Calculated properties

With GGA-PBEsol, we obtain for the (010) surface plane of GaAl2P3 (space group Imm2, orthorhombic) (11.6 Å slab) an electron affinity χ of 4.4 eV.